* O dangling bond (backed by one Si) with added OH near the interface of SiO2 on Si(001) (model 2), at a depth of 3.8 Å in amorphous SiO2 from interface 2: DFT-r2SCAN (remark: one site in one model; this method missed its lab check) bond length O-H (q = 0) 0.975 Å, O-H stretch harmonic vibrational frequency in the 0 charge state 3557 cm^-1, anharmonic oxygen-hydrogen stretching wavenumber, charge 0 3334 cm^-1, harmonic O-D stretch wavenumber at charge state 0 2590 cm^-1, anharmonic O-D stretch wavenumber at charge state 0 2471 cm^-1
* amorphous In-Ga-Zn oxide (In:Ga:Zn = 3:2:1), Zn atom (bonded to 4 O; to 5 O without the defect; 3.54 Å from the defect) at interstitial H (charge -1; as H on metal; nearest metals Zn at 1.6 Å, In at 1.9 Å, In at 2.8 Å, Ga at 3.1 Å and In at 3.4 Å): HSE06 on r2SCAN geometries (remark: such values missed their lab check; a learned potential made the glass; usually not the lowest form at this charge; includes a lasting rearrangement of the glass) ⁶⁷Zn NQCC (C_Q) 20.5 MHz
* monoclinic ZrO2 (P21/c), La on Zr's site next to Y on Zr's site, charge -1, spin 1/2, about C1 symmetry, nucleus: La with 7 O at 2.26 to 2.45 Å, part of the defect, 2.31 Å from the atom with the most spin: DD-PBE0 on HSE06 geometries (remark: this charge is never the stable one) N↑ − N↓ in the atom's Voronoi cell 0.032 electrons
* O interstitial near the amorphous HfO2/amorphous InGa3Zn2O8 interface, at a depth of 3.1 Å in amorphous HfO2 from interface 1, bonded to 1 Hf + 2 O for q = +2 and to 4 Hf for q = -2: TASK (remark: one site in one model; a metastable level in HSE06; includes a wider rearrangement of the stack; the defect moves or rebonds away from this site; not converged with the cell's size; its depth differs with its charge; the same calculation in HSE06 missed its lab check) trap energy E_T − E_V for the 0/-1 transition, with respect to the a-InGa3Zn2O8 valence band 1.19 eV, trap energy E_T − E_V for the -1/-2 transition, with respect to the a-InGa3Zn2O8 valence band 1.08 eV
* amorphous oxide of Ga and Zn in the atomic ratio 2:1, O atom (bonded to 3 Ga; 3.35 Å from the defect) at an O vacancy holding one H (charge -1; as H on metal; the missing O was bonded to 2 Ga and 1 Zn; nearest metals Zn at 1.8 Å, Ga at 1.8 Å, Ga at 2.4 Å, Ga at 3.0 Å and Ga at 3.2 Å): DFT-r2SCAN (remark: not checked against measurements; a learned potential made the glass; it may ionize in a larger cell; metals trap two of the electrons; without the cell's charged background, about 0.2 eV higher per unit of positive charge; with the core hole its sign may differ) ΔE_B(O 1s, initial state) with respect to the pristine-film O average 0.10 eV, initial-state chemical shift of the O 1s XPS binding energy from the same atom's defect-free value 0.03 eV
* Al(C2H5)3 adsorbed on Al/Ir-terminated IrAl(110) precovered with 2.9 CH2CHCH2 per nm², 1.02 nm² cell: rev-vdW-DF2 (remark: this method missed its lab check on clean surfaces; an adsorbed state may be short-lived; it may split as it lands) adsorption energy E_ads (negative = bound) -1.00 eV
* gallium(III) nitride, complex of an iron dopant on a gallium site and a calcium dopant on a gallium site, charge 0, spin 2, about Cs symmetry, nucleus: Ga with 4 N at 1.94 to 1.96 Å, 3.21 Å from the atom with the most spin, mean of 2 alike: r2SCAN on HSE06 geometries ⁶⁹Ga nuclear quadrupole coupling eQV_zz/h 7.63 MHz, N↑ − N↓ in the atom's Voronoi cell 0.013 electrons
* (111)-oriented rock-salt MgO/ZnO superlattice, alternating 1 and 1 cation planes, zero stress: DFT (LDA) (remark: not checked against measurements) energy ΔE relative to a phase-separated mixture of 0.5 MgO (B1) and 0.5 ZnO (B4) 101.4 meV per formula unit
* single rhodium atom on the (100) face of silver: r2SCAN+rVV10 (remark: this method missed its lab check on barriers) lowest hopping diffusion barrier 0.894 eV, E_exch, barrier for swapping with a top-layer atom 0.515 eV
* surface-hydroxylated anatase TiO2(001) (4.7 OH_t/nm²), surface O atom (bonded to 2 Ti, and to Si of the adsorbate; 0.7 Å below the adsorbate-free surface's top heavy atom) beside intact adsorbed Si(nPr)Cl3, surface coverage 0.78 nm⁻²: PBEsol ΔSCF on r2SCAN+rVV10 geometries (remark: its lab check passed, but had no case like this; the real surface's full reconstruction is left out) O 1s BE (vs. E_vac of the adsorbate-free surface, one-point calibration to experiment) 536.69 eV, binding energy offset of the oxygen 1s photoemission peak from the substrate's own peak 1.00 eV
* gaseous Sn(allyl)Cl3, name: (allyl)trichlorotin: G0W0@ωB97X-D3(BJ)//ωB97X-D3(BJ) binding energy of the occupied level numbered 1 from the HOMO, degenerate sets counted once 9.9 eV
* amorphous oxide of In and Zn in the atomic ratio 1:3, Zn atom (bonded to 4 O at 1.96 to 2.08 Å) (the higher in coupling of 2 such), quenched structure 5, no defects: LAK on r2SCAN geometries (remark: such values missed their lab check; a learned potential made the glass) ⁶⁷Zn NQCC (C_Q) 21.5 MHz
* oxygen vacancy near the interface of (110)-oriented In0.5Ga0.5As with Al2O3, 0.8 Å into the amorphous Al2O3 from interface 2, the lower (110) face of In0.5Ga0.5As against Al2O3, at a site bonded to 2 Al + 1 Ga: DFT-r2SCAN (remark: one site in one model; one charge is only metastable; the glass itself may hold the carrier; includes a wider rearrangement of the stack; not converged with the cell's size; the same calculation in HSE06 missed its lab check) E(-1/-2) − E_V, with E_V of In0.5Ga0.5As 0.93 eV
* macedonite (lead titanium oxide), strontium dopant on a titanium site: DD-RSH-CAM (remark: a further charge may be stable) most positive stable charge 0.00 e, lowest stable charge state -2 e
* ordinary Ge-Ge bond near the interface between GeO2 and Ge(001) (model 2), 0.0 Å into the Ge from interface 1, total charge 0, reaction: Ge-Ge + H2O → Ge-OH + H-Ge: DFT-HSE06 (remark: one path at one site in one model; the bonds that change differ from those named; not checked against measurements) relative energy of the initial state (zero: separated neutral site and H2O gas molecule) 0.03 eV, energy at the top of the minimum-energy path relative to the unreacted neutral site and isolated H2O 1.89 eV, final-state energy relative to the isolated neutral site and gas-phase H2O 0.81 eV
* hydroxylated α-Al2O3(0001) surface with 15.3 bridging OH groups per nm², band of the Al-O stretch of OH bonded to two Al (mixed with the bend of OH bonded to two Al; one mode per cell) at the reacting site after the step O-H* + (O)2HfCl2* → (O)3HfCl* + HCl (earlier: HfCl4 binds at O-H and loses Cl as HCl, then the grafted group loses Cl as HCl to another O-H), 1.4 nm² surface cell: DFT-PBEsol (remark: not checked against measurements; the product may have lower forms; less sure, as it couples to atoms that were held; rough, from few k-points) total in-plane IR intensity per cell (both components added) 250 km/mol